DFT results

When a pair made of a fluorine-for-oxygen substitution and a phosphorus-for-silicon substitution in zircon-type ZrSiO4 (charge +1, spin 1/2, about Cs symmetry, nucleus: P with 3 O at 1.54 Å, part of the defect and with the most spin) is calculated with HSE (remark: this charge is never the stable one; the isotropic part lacks core polarization), the isotropic ³¹P hyperfine coupling constant is 2423 MHz and the ³¹P anisotropic hyperfine coupling constant b (A∥ = a + 2b) is 172 MHz.

When Au on Ga's site in zinc-blende GaP [F-43m] (charge -1, spin 1/2, about Cs symmetry, nucleus: P with 4 Ga at 2.35 to 2.37 Å, 3.84 Å from the atom with the most spin) is calculated with DD-PBE0 on HSE06 geometries (remark: the isotropic part lacks core polarization), the isotropic ³¹P hyperfine coupling constant is 18.4 MHz and the ³¹P anisotropic hyperfine coupling constant b (A∥ = a + 2b) is 7.26 MHz.